AsB3N2 (100) surface (space group C2/m), t_film = 16.2 Å | DFT (PBE) | γ_surf 0.2 J m⁻²
Ge2PbSi (space group P-4m2), point defect As_Ge, 1-in-16 replacement | DFT (r2SCAN) | density of states within about 0.4 eV of the Fermi energy 0.145 states/eV per atom
Ga2TeSe (space group Cm), sheet, 2 layers | optB86b-vdW (remark: doubtful) | EA 4.0 eV
ordered Sn0.25Ge1.75C (space group Cm), point defect Sb_Ge (site 1 of 7), 1-in-21 replacement | DFT (PBEsol) | density of states within about 0.4 eV of the Fermi energy 0.118 states/eV per atom
Mo, (110)-oriented film, thickness ≈ 9 Å, Nb substituted for the outermost Mo | DFT (PBE) | calculated band gap E_g 0.0 eV
CoSSb (001) surface (space group P2_13), t_film = 11.7 Å | revPBE | calculated band gap E_g 0.2 eV [experimental value: bulk CoSSb (phase not stated): band gap = 0.69 eV (from high-temperature resistivity, resistivity Arrhenius fit)]
galena (PbS) (space group Fm-3m), neutral S-on-Pb antisite, 32-atom cell | DFT (PBEsol) | calculated ε(lowest unoccupied) − ε(highest occupied) 0.000 eV
C2HfNb (space group R-3m), point defect Mo_Nb, 1-in-7 replacement | DFT (PBEsol) | density of states within about 0.4 eV of the Fermi energy 0.313 states/eV per atom
face-centered tetragonal In (100) surface, t_film = 16.8 Å | DFT (r2SCAN) | electron work function 4.0 eV [experimental value: In (tetragonal, I4/mmm): work function = 4.12 eV]
BaNCSCl (space group P21/m) | DFT (PBEsol) | calculated band gap E_g 3.9 eV
C3NZr4 (space group R-3m), point defect B_C (site 2 of 2), 1-in-12 replacement | DFT (r2SCAN) | density of states within about 0.4 eV of the Fermi energy 0.158 states/eV per atom
Fe2TiV (space group P4/mmm) | DFT (PBEsol) | density of states within about 0.2 eV of the Fermi energy 0.939 states/eV per atom | average electron speed at the Fermi level 2.481 10⁵ m/s | near-E_F spin polarization 59.90 % | largest local magnetic moment (spin contribution) 0.544 μB
LiPSiZr (100) surface (space group P4/nmm), t_film = 3.5 Å | DFT (PBE) | ionisation energy 3.7 eV
Bi2S3, P substituting for S (3-fold site) in a sheet, 4.76% P | DFT-LDA | net spin magnetic moment per cell 0.963 μB | largest local magnetic moment (spin contribution) 0.253 μB
Ga3As2Sb (space group P3m1), neutral Ga vacancy (site 2 of 6), 36-atom cell, from the pure elements | SevenNet-0+D3(BJ) (machine-learned potential) | E_f 0.9 eV
Ga2Al3P3As2 (space group Imm2) | DFT (PBE) | lowest q = 0 optical phonon frequency ν_opt (minus sign if imaginary) 81.03 cm⁻¹ | orientationally averaged electronic relative permittivity ε_r,∞ 9.789